{"compound": "the reaction CH3CCHC* → CH2CCHC* + H* on Ir(100)", "method": "RPBE//rev-vdW-DF2", "activation energy from the adsorbed reactant [eV]": 0.86}
{"compound": "CH₂CHCHCH(a) → CHCHCHCH(a) + H(a) on HfN(100)-Hf/N", "method": "rev-vdW-DF2", "remark": "this method missed its lab check", "activation energy from the adsorbed reactant [eV]": 1.03}
{"compound": "dissociation of adsorbed CH₂CHCHCH₂ into adsorbed CH₂CHCHCH and H on Rh(100)", "method": "optB88-vdW//rev-vdW-DF2", "remark": "the same calculation in rev-vdW-DF2 missed its lab check", "activation energy from the adsorbed reactant [eV]": 0.60, "E_TS − E(gas-phase reactant) [eV]": -2.03}
{"compound": "reaction cyclo[CH(SiI)CHCHCHCH]* → cyclo[CH(Si)CHCHCHCH]* + I* on Ni/Si-terminated NiSi(010) (axes b < a < c)", "method": "optB88-vdW//rev-vdW-DF2", "remark": "the same calculation in rev-vdW-DF2 missed its lab check; the saddle has no imaginary mode on a rigid slab", "activation energy from the adsorbed reactant [eV]": 0.34}
{"compound": "elementary step HCO* → CO* + H* on the Al/Cu-terminated θ-CuAl₂(101) surface", "method": "optB88-vdW//rev-vdW-DF2", "remark": "the same calculation in rev-vdW-DF2 missed its lab check; the surface itself rearranges", "activation energy from the adsorbed reactant [eV]": 1.19}
{"compound": "reaction Ru(EtCp)(dmpd)* → Ru(EtCp)* + dmpd* on Ru(10-15) precovered with 5.9 O per nm²", "system": "1.69 nm² cell, dmpd: 2,4-dimethylpentadienyl", "method": "optB88-vdW//rev-vdW-DF2", "remark": "the same calculation in rev-vdW-DF2 missed its lab check on clean surfaces' barriers; the layer rearranges into a higher form than its reference, and a lower one may exist; the barrier may be far too high, as the path may not begin at the reactant's lowest pose; the search may have missed a lower arrangement of the layer", "activation energy from the adsorbed reactant [eV]": 0.69}
{"compound": "the reaction Al(dmap)Cl* → Al(dmap)* + Cl* on Al-terminated NiAl(100)", "system": "dmap: 1-dimethylamino-2-propoxide", "method": "r2SCAN+rVV10//rev-vdW-DF2", "remark": "the same calculation in rev-vdW-DF2 missed its lab check", "activation energy from the adsorbed reactant [eV]": 0.14}
{"compound": "dissociation step *CHCHCCHCHC → *CHCCHCHC + *CH on the (111) facet of Pt", "method": "r2SCAN+rVV10//rev-vdW-DF2", "remark": "the same calculation in rev-vdW-DF2 missed its lab check", "activation energy from the adsorbed reactant [eV]": 0.95}
{"compound": "SiFI₂* → SiI₂* + F* on Si-terminated ZrSi₂(021) (c < a < b)", "method": "rev-vdW-DF2", "remark": "this method missed its lab check", "activation energy from the adsorbed reactant [eV]": 0.74}
{"compound": "reaction Mo(PhEt)2* → Mo(PhEt)* + PhEt* on Mo(111)", "system": "PhEt: ethylbenzene", "method": "rev-vdW-DF2", "remark": "this method missed its lab check; an adsorbate's ring lies on the surface, and has nearly left its metal", "activation energy from the adsorbed reactant [eV]": 0.15}
{"compound": "the reaction AlCl3F* → AlCl2F* + Cl* on Al/Ru-terminated RuAl(110)", "method": "RPBE//rev-vdW-DF2", "activation energy from the adsorbed reactant [eV]": 0.38}
{"compound": "cyclo[C(CH₃)(SiI₂)CHCHCHCH]* → cyclo[C(CH₃)(SiI)CHCHCHCH]* + I* over Si-terminated HfSi(210) in the b < c < a axis setting", "method": "r2SCAN+rVV10//rev-vdW-DF2", "remark": "the same calculation in rev-vdW-DF2 missed its lab check", "activation energy from the adsorbed reactant [eV]": 0.08}
{"compound": "CNH₂* → NH₂* + C* over the Mo/Si-terminated tetragonal MoSi₂(110) surface", "method": "r2SCAN+rVV10//rev-vdW-DF2", "remark": "the same calculation in rev-vdW-DF2 missed its lab check", "activation energy from the adsorbed reactant [eV]": 1.40}
{"compound": "reaction C2H2* → 2 CH* on Al/Cu-terminated η2-CuAl(001) (axes b < c < a)", "method": "optB88-vdW//rev-vdW-DF2", "remark": "the same calculation in rev-vdW-DF2 missed its lab check", "activation energy from the adsorbed reactant [eV]": 2.24, "E_TS − E(gas-phase reactant) [eV]": 0.07}
{"compound": "WOF₄* → WOF₃* + F* on Si-terminated tetragonal WSi₂(112) with 14.5 preadsorbed Si atoms/nm²", "system": "1.24 nm² cell", "method": "r2SCAN+rVV10//rev-vdW-DF2", "remark": "the same calculation in rev-vdW-DF2 missed its lab check on clean surfaces' barriers; an adsorbed state may be short-lived; the search may have missed a lower arrangement of the layer", "activation energy from the adsorbed reactant [eV]": 0.35}
{"compound": "SiI₂OC(CH₃)(CHC(CH₃)(O))(ads) → SiIOC(CH₃)(CHC(CH₃)(O))(ads) + I(ads) on CoSi₂(110) (Co/Si-terminated)", "method": "RPBE//rev-vdW-DF2", "activation energy from the adsorbed reactant [eV]": 0.24}
{"compound": "the reaction Al(CH3CH(CH2)CH3)2(Me-amd)* → Al(CH3CH(CH2)CH3)(Me-amd)* + CH3CH(CH2)CH3* on Al-terminated Ni2Al3(10-11)", "system": "Me-amd: N,N'-dimethylacetamidinate", "method": "optB88-vdW//rev-vdW-DF2", "remark": "the same calculation in rev-vdW-DF2 missed its lab check; the barrier may be too low, as DFT didn't follow the whole path", "activation energy from the adsorbed reactant [eV]": 0.52, "E_TS − E(gas-phase reactant) [eV]": -2.02}
{"compound": "reaction Ti(CH3)2Cp2* → Ti(CH2)(CH3)Cp2* + H* on Si-terminated C54-TiSi2(111) precovered with 8.8 Si per nm²", "system": "1.82 nm² cell", "method": "r2SCAN+rVV10//rev-vdW-DF2", "remark": "the same calculation in rev-vdW-DF2 missed its lab check on clean surfaces' barriers; a pose with a barely broken bond is lower; an adsorbed state may be short-lived; the search may have missed a lower arrangement of the layer; only an estimate, as no saddle converged", "activation energy from the adsorbed reactant [eV]": 0.44}
{"compound": "the reaction SiH2F2* → SiHF2* + H* on Si/Ti-terminated Ti5Si3(0001)", "method": "rev-vdW-DF2", "remark": "this method missed its lab check; the program warned about an electronic state", "activation energy from the adsorbed reactant [eV]": 0.78, "E_TS − E(gas-phase reactant) [eV]": -1.57}